orthorhombic La2MnC4 (#72) by r²SCAN -> largest spin moment within a sphere 2.87 μB
rhombohedral UHSe2 (#160) by r2SCAN+rVV10 -> largest spin moment within a sphere 0.99 μB
Cs2Ce2ZrSe6 (C2/m) by r2SCAN+rVV10 -> largest spin moment within a sphere 1.01 μB
Ag4CoF7 (P-1) by r2SCAN+U -> largest spin moment within a sphere 3.05 μB
BaMnSiSe4 (P21/m) by r2SCAN+rVV10 -> largest spin moment within a sphere 4.32 μB
CuNb2O6 (P-1) by r2SCAN+U -> largest spin moment within a sphere 0.72 μB
orthorhombic RbLuCoO3 (#63) by r2SCAN+U -> largest spin moment within a sphere 2.38 μB
hexagonal Y3FeIn3Ge2 (#189) by r²SCAN -> largest spin moment within a sphere 2.42 μB
cubic MnRu2As (#225) by r²SCAN -> largest spin moment within a sphere 3.64 μB
orthorhombic CaLaCo2Ge4 (#38) by r²SCAN -> largest spin moment within a sphere 0.90 μB
tetragonal Ca4MnO5 (#87) by r2SCAN+U -> largest spin moment within a sphere 4.33 μB
FeCr2O8(NO2) (C2/m) by r2SCAN+U+rVV10 -> largest spin moment within a sphere 3.99 μB
triclinic CdCoP2O7 (#1) by r2SCAN+U -> largest spin moment within a sphere 2.65 μB
K4AgZn3F12 (Im-3m) by r²SCAN -> largest spin moment within a sphere 0.54 μB
monoclinic YNb2Mn9 (#12) by r²SCAN -> largest spin moment within a sphere 3.54 μB
Mn2FeAl (Imm2) by r²SCAN -> largest spin moment within a sphere 3.22 μB
cubic SrCoZn3 (#221) by r²SCAN -> largest spin moment within a sphere 1.07 μB
monoclinic KMoCl6 (#8) by r2SCAN+U+rVV10 -> largest spin moment within a sphere 0.76 μB
Fe4BiSb12 (Im-3) by r²SCAN -> largest spin moment within a sphere 1.90 μB, best other order less best altermagnet -17 meV per magnetic atom
monoclinic MnVF4 (#14) by r2SCAN+U -> largest spin moment within a sphere 4.25 μB, mean spin splitting in the top 1 eV of filled states 0.006 eV, mean spin splitting in the bottom 1 eV of empty states 0.005 eV, best other order less best altermagnet 2.0 meV per magnetic atom
Ca4MnFe3O10 (P21/c) by r2SCAN+U -> largest spin moment within a sphere 3.93 μB, mean spin splitting in the top 1 eV of filled states 0.020 eV, mean spin splitting in the bottom 1 eV of empty states 0.011 eV, best other order less best altermagnet 12 meV per magnetic atom
orthorhombic Hf6Fe5Zn (#71) by r²SCAN -> largest spin moment within a sphere 1.32 μB
monoclinic MgMoF6 (#12) by r2SCAN+U+rVV10 -> largest spin moment within a sphere 1.10 μB
monoclinic FeSbO2At (#11) by r2SCAN+rVV10 -> largest spin moment within a sphere 3.25 μB